PtGe2 (Pnnm, No. 58), (110)-oriented surface by DFT-r2SCAN => vacuum work function 4.44 eV
YSc2S3 (P-3m1, No. 164), temperature: 300 by self-consistent phonons (a learned potential corrected by r²SCAN, on DFT's structure as the potential relaxed it when warm) => lowest static mode wavenumber in the superlattice at 300 K from SCPH using an r2SCAN-corrected machine-learned force field 69 cm^-1, SCPH static frequency of the lowest cell-doubling phonon at 300 K with an r2SCAN-corrected MLIP 69 cm^-1, static frequency of the lowest-lying zone-centre optic mode at 300 K by SCPH with an interatomic potential corrected to the r2SCAN level 128 cm^-1, degree of anharmonicity at 300 K with zero-point vibrations included (SCPH, ML potential corrected to r2SCAN) 0.24, volume at 300 K from SCPH with an r2SCAN-corrected machine-learned potential 19.04 Å³/atom, SCPH phonon free energy at 300 K using a machine-learned potential corrected to r2SCAN -1.2 meV per atom